First-principles data

Calculations on rhombohedral LiFeZr2O6 in R3 with HSE06 yield a volume of 11 Å³/atom.
Calculations on trigonal Sn2GeSi5 in P3m1 (+1.6% biaxial strain in the (0001) plane) with WC (remark: doubtful: the average over energy may be far from the value at the Fermi level itself, and can even change the other way) yield a density of states within about 0.2 eV of the Fermi level of 0.094 states/eV per atom.
Calculations on cubic Ba2TiSnSe6 in Fm-3m with PBEsol (remark: doubtful) yield a density of states within about 0.2 eV of the Fermi level of 0.408 states/eV per atom.
Calculations on rhombohedral Ra4AsP3H4 in R3m with PBEsol yield an elastic constant C33 of 38.20 GPa, an elastic constant C44 of 22.29 GPa, a highest zone-centre vibration of the computed cell of 2111 cm⁻¹, an energy of mixing from RaAsH and RaPH in the R3m structure of 1.936 meV/atom, a Poisson's ratio (Hill average) of 0.279 and a longitudinal speed of sound in a polycrystal of 3.068 km/s.
Calculations on Mo4ZrN4 in I4/m with r2SCAN yield an energy of formation of -0.6 eV/atom.
With r2SCAN, we obtain for trigonal GaB3N3As in P3m1 a density of 4.958 g/cm³, a mean distance to the nearest neighbour of 1.686 Å, a lattice constant a of 2.946 Å, a lattice constant c of 9.764 Å and a mean distance from the B site to its first shell of neighbours of 1.717 Å.
Calculations on Sr3Al2S6 in I4/mmm with HSE06 yield a mean electron mass of 0.40 m_e.
With rVV10, we obtain for trigonal Ti3S4Te2 in P-3m1 a bulk modulus of 38 GPa.
With r2SCAN-L, we obtain for tetragonal AgCuGa2 in I4/mmm a density of states within about 0.2 eV of the Fermi level of 0.324 states/eV per atom and a mean Fermi velocity of 10.65 10⁵ m/s.
Calculations on Mn3MoRu2 in P4/mmm with LAK (remark: doubtful) yield a net moment of 1.2 μB/atom.
Calculations on tetragonal CaAg2GaS4 in I-42m (on the lattice of SrAg2GaS4) with HISS yield a calculated band gap of 0.0 eV.
With PBEsol, we obtain for tetragonal Ti2MoCN2 in I4/mmm an elastic constant C33 of 623.9 GPa, an elastic constant C44 of 143.9 GPa, a Poisson's ratio (Hill average) of 0.253, a longitudinal speed of sound in a polycrystal of 9.194 km/s, a transverse speed of sound in a polycrystal of 5.290 km/s and an elastic Debye temperature of 822.1 K.